K2TlInO4 (space group P2/m), neutral In-on-Tl antisite, 32-atom cell, from the pure elements by HSE (remark: doubtful: it includes the strain energy of another functional's geometry) => defect formation enthalpy ΔHf -2.50 eV